Calculated properties

## PtPdSi$_{2}$ in #31, uniaxial [100] strain of +0.8%
DFT-PBEsol results
distance from Pd to its farthest first-shell neighbor: 2.895 angstrom
average transverse strain: -0.309 %

## PdNiGeSi in #31, under biaxial strain of -0.5% in the (100) plane
DFT-PBE results
distance from Pd to its farthest first-shell neighbor: 2.833 angstrom
ε$_{zz}$ (z normal to the (100) plane): 0.827 %

## MnFe2Pd3Ni6 in Pm, -1.5% uniaxial strain along [001]
DFT-PBEsol results
distance from Pd to its farthest first-shell neighbor: 2.654 angstrom
average transverse strain: 0.515 %

## PdAuSn$_{8}$ in #21
DFT-r2SCAN results
distance from Pd to its farthest first-shell neighbor: 2.826 angstrom